Computed values

C12H19BiCl2N2 (P-1) by r²SCAN+rVV10 → computed smallest direct gap 3.96 eV, computed fundamental gap including spin–orbit effects 3.63 eV